Simulation summary

When cubic Au1 Ge1 Rh2 (space group Fm-3m, No. 225) is calculated with HSE06, the lowest optical phonon at the zone centre (negative if imaginary) is 129.4 cm⁻¹.